formula; symmetry; case; method; remark; isotropic ¹³C hyperfine coupling constant [MHz]; dipolar part of the ¹³C hyperfine interaction, (A∥ − A_iso)/2 [MHz]
4H-SiC; P63mc; F on C's site next to vanadium (V, which isn't a vacancy) on Si's site, 4H polytype, charge -1, spin 3/2, on the hexagonal site of Si and the quasi-cubic site of C, about Cs symmetry, nucleus: C with 3 Si at 1.84 Å and 1 V at 2.04 Å, 2.04 Å from the atom with the most spin; r2SCAN on HSE06 geometries; in a test radical the isotropic part was over 25% off the all-electron value; -9.20; -0.35
diamond (C); -; nearest-neighbor N_C–Si_C pair, charge 0, spin 1/2, about Cs symmetry, nucleus: C with 4 C at 1.48 to 1.55 Å, 1.48 Å from the atom with the most spin, mean of 2 alike; r2SCAN on HSE06 geometries; in a test radical the isotropic part was over 25% off the all-electron value; -26.9; 0.97